Compound & Space group & System & Functional & Remark & Initial-state B 1s binding-energy shift from the perfect crystal (one atom 3.4 Å from the defect's centre, the highest in value of 3 sorts there) [eV] & Initial-state B 1s binding-energy shift from the perfect crystal (one atom 3.8 Å from the defect's centre, the lower in value of 2 sorts there) [eV] & Initial-state B 1s binding-energy shift from the perfect crystal (one atom 3.8 Å from the defect's centre, the higher in value of 2 sorts there) [eV] & Initial-state B 1s binding-energy shift from the perfect crystal (one atom 3.9 Å from the defect's centre) [eV] \\
\hline
h-BN & P63/mmc & Al on B's site next to C on B's site, at the measured lattice, charge +1 & r²SCAN & such values missed their lab check, which had only other elements & 1.43 & 1.15 & 1.39 & 0.30 \\